Calculated properties

r²SCAN predicts that Li5AlS4 in P21/m has a √⟨u_a²⟩ of Li at 298 K of 0.161 Å, an rms vibrational amplitude of Li in the b direction at 298 K of 0.166 Å, a root-mean-square displacement of lithium along the c axis at 298 K of 0.162 Å, a √⟨u_a²⟩ of Al at 298 K of 0.096 Å, an rms vibrational amplitude of Al in the b direction at 298 K of 0.104 Å and a root-mean-square displacement of aluminum along the c axis at 298 K of 0.107 Å.
r²SCAN predicts that BaNd2CoS5 in I4/mcm (remark: without LO-TO splitting) has a top zone-centre optical mode of 386 cm⁻¹.
r²SCAN+rVV10 gives Ba3Sr2CaTe6 in C2/m (at 300 K) a lattice thermal conductivity κL of an individual 100 nm crystallite along the a axis of 3.0 W m-1 K-1, a grain-interior phonon thermal conductivity parallel to b at 100 nm grain size of 3.3 W m-1 K-1 and a c-axis lattice thermal conductivity of a single 100 nm grain of 3.2 W m-1 K-1.
r²SCAN predicts that InIrSe3 in C2/m (at 300 K) has a cubic anharmonic force as a percentage of the harmonic force at classical thermal displacements of 15, a four-phonon share of heat-carrying phonon scattering in per cent of 6 and a coherence contribution to lattice thermal conductivity in percent of 1.
r²SCAN gives CuNb3O8 in P21/c an electronic part of the relative permittivity (εel) of 8.60, an ionic permittivity of 32.4, an index of refraction of 2.93, a birefringence Δn of 0.301, a sub-bandgap reflectance of 0.241 and an optical polarizability of 23.7 Å³ per formula unit.
r²SCAN gives Y3Ni2Ga7 in Cmmm a superconducting critical temperature Tc at μ* = 0.10 of 1.6 K and a superconducting critical temperature Tc at μ* = 0.16 of 0.46 K.
r²SCAN+SOC predicts that Ca2RhTaO6 in P21/c (remark: The undoped crystal's own electrons and holes change the coefficient by 10 μV/K or more up to 10¹⁸ per cm³ at 900 K, and the second set's often at heavier doping and lower temperature too. Those values hang on the gap, and on giving electrons and holes the same relaxation time. r2SCAN usually makes a gap too narrow. HSE06 gives these bands a gap of 2.93 eV; The holes are so heavy that they may hop rather than move in bands, which the calculation assumes) has a Seebeck coefficient along the most conductive principal axis at 900 K without doping of -784 uV/K, a Seebeck coeff. (intrinsic, 2nd most conductive direction, 900 K) of -793 uV/K and a Seebeck coefficient α without doping (third most conductive axis, T = 900 K) of -814 uV/K.
r²SCAN predicts that ZrZnGaAl in Pmmm has a phonon energy ħω below which 50% of the resistivity ρ(77 K) arises of 18 meV.